Calculated properties

Calculations on Ba3CaH8 in Pm-3m, cubic with HSE06@PBE yield a calculated E_gap of 1.36 eV. Calculations on SnSi5C6 in Cm (-0.75% uniaxial strain along [001]) with HSE06@PBE yield a calculated E_gap of 2.89 eV. With HSE06@PBE, we obtain for trigonal GST-147 (ε_biax = -1.2% in the (0001) plane) (remark: doubtful: the step to a band edge, which was taken from another method's bands, may not hold here) a calculated E_gap of 0.37 eV. As measured, GeSb4Te7 (amorphous) has an optical gap of 0.5 eV (film, optical transmission). With HSE06 hybrid DFT, we obtain for HfTiO4 in I-4m2 (+1.5% biaxial strain in the (110) plane) a calculated E_gap of 3.82 eV. As measured, HfTiO4 (orthorhombic, Pbcn) has an optical gap of 3.42 eV (film, annealed, indirect allowed transition, XPS Hf:Ti 0.38:0.62, optical absorption). Calculations on BaSrHf2O6 in Fm-3m, cubic with vdW-DF-cx yield a calculated E_gap of 3.61 eV. Calculations on PbSn3O4 in Cm, monoclinic with rev-vdW-DF2 yield a calculated E_gap of 1.36 eV. With r2SCAN+rVV10, we obtain for CoCu in P-6m2, hexagonal a calculated E_gap of 0.00 eV. With WC, we obtain for ScInGaN3 in P3m1, trigonal (under biaxial strain of -2.4% in the (10-10) plane, other dimensions fixed) a calculated E_gap of 1.61 eV.